Computed values

Q: What does r²SCAN+D4 give for monoclinic Ta2ScS6 [C2/m]?
A: The sliding energy barrier is 2.03 meV/Å² and the interlayer sliding barrier (at the harder gap if there are two) is 2.03 meV/Å².